Q: What does r2SCAN+rVV10 give for C₁₃H₁₀N₂O₆S in P1̄?
A: The shortest H–O bond length is 1.01 Å, the shortest H–N bond length is 1.03 Å, the shortest C–H bond length is 1.08 Å, the shortest O–N bond length is 1.22 Å, the shortest C–O bond length is 1.25 Å and the closest C–C contact distance is 1.38 Å.

Task: estimate the r²SCAN result for B2 ZnCu.
Answer: shortest Cu–Zn bond length 2.53 Å

Q: What does r²SCAN give for GaPd₁₂Sc₃ in P4/mmm?
A: The shortest Pd–Ga bond length is 2.73 Å, the closest Pd–Pd contact distance is 2.73 Å and the shortest Sc–Pd bond length is 2.80 Å.

Q: What does r²SCAN give for BiPd₂Ba₅ in I4/mcm?
A: The closest Pd–Pd contact distance is 3.11 Å, the shortest Ba–Pd bond length is 3.35 Å and the shortest Ba–Bi bond length is 3.75 Å.